1. NaCr3S5 [C2/m]: DFT (r2SCAN) Cr–S nearest-neighbor distance 2.34 Å, Na–S nearest-neighbor distance 2.94 Å
2. MnRh5 [P4/mmm]: DFT (r2SCAN) Mn–Rh nearest-neighbor distance 2.65 Å, closest Rh–Rh contact distance 2.69 Å
3. Sc4AsS4 [I4/m]: DFT (r2SCAN) Sc–S nearest-neighbor distance 2.59 Å, Sc–As nearest-neighbor distance 2.60 Å
4. La2NiIn [P4/mmm]: DFT (r2SCAN) La–Ni nearest-neighbor distance 3.05 Å, La–In nearest-neighbor distance 3.48 Å
5. K2(N3)Br [P4/mbm]: DFT (r2SCAN) closest N–N contact distance 1.17 Å, K–N nearest-neighbor distance 2.92 Å, K–Br nearest-neighbor distance 3.49 Å
6. NbCo2B [P2_1/c]: DFT (r2SCAN) Co–B nearest-neighbor distance 2.08 Å, Nb–B nearest-neighbor distance 2.44 Å
7. BiInS2 [P2]: r2SCAN+rVV10 In–S nearest-neighbor distance 2.57 Å, Bi–S nearest-neighbor distance 2.72 Å
8. ordered Ba0.5Sr0.5Al [Cmcm]: r2SCAN+rVV10 closest Al–Al contact distance 2.61 Å, Sr–Al nearest-neighbor distance 3.43 Å, Ba–Al nearest-neighbor distance 3.61 Å